| Compound | Space group | Case | Method | Remark | Result |
|---|---|---|---|---|---|
| cubic MgO2 | - | (100) slab, outermost layer O, subsurface Mg | r2SCAN meta-GGA | - | outer atoms move out from slab middle (O) -0.02 Å |
| Zn2SnSiP4 | I-4 | (001) surface, ending in half a plane of P over ZnSn, from the bulk band edges | HSE06 hybrid DFT | - | electron affinity 3.81 eV |
| Sc2MgSi2 | P4/mbm | (100) surface, ending in half a plane of Mg over Si | r2SCAN meta-GGA | - | tensile surface stress averaged over directions 1.3 N/m |
| CoTiGe | No. 189 | (10-10) slab, outermost layer Co, subsurface Ge | r2SCAN meta-GGA | - | work function 4.24 eV |
| TlDySe2 | R-3m | Se on Tl's site | r2SCAN+rVV10 with HSE06 band edges | further charges may be stable | zero phonon line (hole capture at charge -3) 0.91 eV; relaxation energy (hole capture at charge -3) 0.54 eV; mean phonon energy (hole capture at charge -3) 15 meV; lower bound on the Huang Rhys factor (hole capture at charge -3) 35.1; classical barrier to nonradiative capture (hole capture at charge -3) 0.06 eV |
| PdSO4 | No. 15 | Li in an interstitial position, growth conditions giving the lowest defect formation energy | r2SCAN with HSE06 band edges | further charges may be stable | formation energy with Fermi level at valence band top (charge +1) -0.36 eV; formation energy with Fermi level at valence band top (charge 0) 1.54 eV |
| L12 Al3Sc | - | dilute P solute | r2SCAN meta-GGA | it replaces Al | heat of solution at saturation 1.87 eV; change of volume -3.0 Å³ per solute atom |
| ordered Hf0.5Zr0.5O2 | No. 7 | complex of a Sr atom occupying a Hf lattice site and a La atom occupying a Zr lattice site, ordered alloy | PBE0 | the host may rearrange around La_Zr–Sr_Hf(+2); the host may rearrange around Sr_Hf(+2) | binding energy (positive if they attract) (La_Zr(0) + Sr_Hf(+2) → La_Zr–Sr_Hf(+2)) 0.17 eV |